Computed values

monoclinic In3Ga3AsPSb4 (Cm, No. 8); PBE+D3(BJ) (remark: doubtful: it includes the strain energy of another functional's geometry); E_f -0.1 eV/atom
hexagonal Zr3Ru3VSi2(10-10) surface (P-62m, No. 189), 17.2-Å-thick slab; GGA-PBE; γ_surf 2.5 J/m^2
boron monophosphide, slab model of the (110) surface, t ≈ 11 Å, outermost P atoms replaced with Sb; GGA-PBE; electron work function 4.0 eV
cubic AlB3N4 (P-43m, No. 215); PBE+D3(BJ); alloy formation enthalpy from the F-43m parent compounds BN and AlN 291.6 meV atom⁻¹
Li (Fm-3m), (110) surface, 9.2 Å film; DFT-LDA; N(E) within ~0.2 eV of EF 0.576 states/eV per atom
orthorhombic Hf2ZrVTiN5 (Imm2, No. 44); GGA-PBE; N(E) within ~0.4 eV of EF 0.441 states/eV per atom; electron spin polarization in an energy window around EF 16.70 %; largest on-site spin moment 1.145 μ_B
Hf4TaC5 (I4/m), neutral C vacancy (next to 5 Hf and 1 Ta), 30-atom cell; GGA-PBEsol; N(E) within ~0.4 eV of EF 0.185 states/eV per atom
rhombohedral ordered HgSe0.4Te0.6(11-20) surface (R3m, No. 160), 9.0-Å-thick slab; GGA-PBEsol; mean distance to the closest neighbouring atom 2.671 angstrom; slab thickness d between the centres of the outermost atoms 7.563 angstrom; separation of the closest pair of atoms 2.594 angstrom
Li2Zn2AsP (P-4m2); HSE (remark: doubtful: it includes the strain energy of another functional's geometry); alloy formation enthalpy from the F-43m parent compounds LiZnP and LiZnAs 4.479 meV atom⁻¹
tetragonal Al2MnCu(110) surface (P4/mmm, No. 123), 5.9-Å-thick slab; r²SCAN; electron work function 4.7 eV
monoclinic WMoS3Se (Pm, No. 6), nanosheet, 1 monolayer; PBE+D3(BJ); cleavage energy 0.5 J/m^2
tetragonal LaYV2O8(100) surface (I-4m2, No. 119), 3.6-Å-thick slab; GGA-PBE; VBM depth below vacuum 6.8 eV